Simulation summary

crystal; case; functional; remark; r(Mo···Cl) of the scissile bond in the transition structure [angstrom]; Cl-Si bond length in the transition state (forming bond) [angstrom]; net Bader charge of the adsorbate at the transition state [e]; ZPE correction to Ea,fwd [eV]
reaction MoCl₅* + Si* → MoCl₄* + SiCl* on Mo(110) precovered with 10.7 Si per nm²; cell cross-section 1.12 nm^2; rev-vdW-DF2; "the saddle has no imaginary mode on a rigid slab; the barrier may be too low, as DFT didn't follow the whole path; DFT didn't follow the whole path"; 2.44; 2.91; -1.45; 0.01